Crystal; Symmetry; Theory; Theoretical TASK band gap indirectness (E_dir − E_g) [eV]
InSiS3; P-31m; TASK; 0.42
cubic perovskite lanthanum gallate; -; TASK; 0.27